Within GGA-PBEsol, the zirconium platinum silicide ZrPtSi2 in No. 26 is found to have a heat of formation of -0.65 eV/atom.
Within PET-MAD-S 1.6 (machine-learned potential), the lanthanum palladium silicide LaPd2Si2 in No. 139 is found to have a heat of formation of -0.98 eV/atom.